Computed values

1. orthorhombic Ni8AgCu4Sn3 (#47), germanium atom occupying a tin lattice site (site 1 of 2), 1-in-6 replacement: MACE-MPA-0 (machine-learned potential) substitution energy -0.31 eV